Calculated properties

With hybrid DFT (HSE06), we obtain for tetragonal ordered TiCoSb0.5As0.5 in P-4m2, #115 (remark: doubtful: it includes the strain energy of another functional's geometry) an E_mix (ref. TiCoSb and TiCoAs, both F-43m) of 35.34 meV per atom.